Calculated properties

| Crystal | System | Functional | Remark | Core-level Cl 2p3/2 binding energy (from the vacuum level of the adsorbate-free surface, calibrated to one measured line) [eV] |
|---|---|---|---|---|
| clean p(2×2)-reconstructed Si$_{0.5}$Ge$_{0.5}$(100) surface with asymmetric dimers | Cl atom (in BCl2; bonded to B; one of 2 alike) of reacted BCl3 (split into BCl2 (on Ge) and Cl (on Si)), coverage 0.82 per nm² | r2SCAN ΔSCF on r2SCAN+rVV10 geometries | its lab check passed, but had no case like this; one random arrangement of the alloy; other products may be lower | 205.01 |
| bare m-HfO$_2$($\bar{1}$11) surface | Cl atom (in Cl5W; bonded to W; Cl-W 2.34 Å) of reacted WCl6 (split into Cl5W (on Hf and O) and Cl (on Hf)), coverage 0.76 per nm² | HSE06 ΔSCF on r2SCAN+rVV10 geometries | its lab check passed, but had no case like this; other products may be lower; less sure, as electrons probably drifted into a level that the hole pulls down | 203.83 |